First-principles data

Compound; System; Theory; Remark; Result
β-Si3N4(0001) with 6.0 NH2/nm² and 6.0 NH/nm²; band of the antisymmetric N-H stretch of weakly hydrogen-bonded NH2 bonded to Si (3 modes per cell) at the reacting site before the step N-H* + Hf(OMe)4 → N-Hf(OMe)3* + MeOH, 1.5 nm² cell; rev-vdW-DF2; -; average bond length for the stretching mode 1.021 angstrom
Si(001)-(2×1):H surface, apart from the reacting sites; reaction PH2C(CH3)3(g) → PHC(CH3)3* + H* (dissociative adsorption) at neighbouring atoms of two dimers in one row (bare Si and bare Si), 2.36 nm² cell; HSE06-D3(BJ)//r2SCAN+rVV10; not checked against measurements; "E_ads of the unreacted molecule (negative = bound) -1.76 eV; energy of the product relative to the separated reactants -2.84 eV"
a-HfO2/a-SiO2 between TiN(001) electrodes with 1.7 extra O atoms per nm²; "Si atom (bonded to 5 O at 1.63 to 1.81 Å; bonded to the added O; 3.8 Å into the amorphous SiO2 from the electrode's outer plane) at interstitial O (2.0 Å into the amorphous SiO2 from the electrode's outer plane) in a stack"; LAK ΔSCF on r2SCAN geometries; "atoms' shifts narrowly missed their lab check; one small model of the interface; the frozen core made Si's shifts 12% too large in test molecules"; Si 2p core-level shift relative to the same atom in the defect-free structure -1.07 eV
gas-phase dissociative electron attachment e⁻ + Se(NMe2)2 → Se(NMe2)⁻ + NMe2; -; B2GP-PLYP-D3(BJ)//ωB97X-D3(BJ); not checked against measurements; thermochemical threshold at 0 K 0.42 eV